Task: estimate the DFT (r2SCAN) result for tetragonal Ga2PN [P4/mmm] (remark: without LO-TO splitting).
Answer: top optical phonon 393 cm-1

Q: What does DFT (PBEsol) give for orthorhombic CoCuPd8 [Cmmm]?
A: The volume is 14 Å³/atom.

Task: estimate the DFT (PBEsol) result for rhombohedral ZnScS2 [R-3m].
Answer: bulk modulus 84 GPa

In experiments on ZnS (P63mc), the band gap is 3.91 eV (2H, 2 K, gap at Gamma).
Q: What does hybrid DFT (HSE06) give for wurtzite zinc monosulfide?
A: The calculated band gap is 3.3 eV.

Q: What does PET-OMAD-S (machine-learned potential) give for rhombohedral IrCu5 [R32]?
A: The bulk modulus is 184 GPa.

In the lab, unstrained CdTe (F-43m) shows a band gap of 1.56 eV (0 K).
Q: What does hybrid DFT (HSE06) give for zinc blende cadmium(II) telluride [F-43m] (+2.25% shear strain between [110] and [001])?
A: The calculated band gap is 1.5 eV.

Task: estimate the DFT (PBEsol) result for Li3VO4 [P-43m].
Answer: energy of formation -2.4 eV/atom

Task: estimate the DFT-LDA result for CsLiSe [P4/nmm].
Answer: hole mass (harmonic mean over directions) 0.892 m_e, shear modulus (Hill average) 14.62 GPa, Young's modulus (Hill average) 36.78 GPa, elastic constant C11 46.43 GPa and elastic constant C12 12.41 GPa

Task: estimate the HSE12s result for cubic Gd3YO [Pm-3m] (at 0.5 GPa).
Answer: volume 26 Å³/atom

Q: What does hybrid DFT (HSE06) give for cubic ScRhCd4 [F-43m] (remark: doubtful: the gap is so narrow that the bands may be crossed or inverted)?
A: The calculated band gap is 0.0 eV.

Q: What does hybrid DFT (HSE06) give for monoclinic WZr3Si3Ge [Pm]?
A: The calculated band gap is 0.0 eV.

Task: estimate the HSE12s result for rhombohedral Au3Al [R-3m].
Answer: volume 17 Å³/atom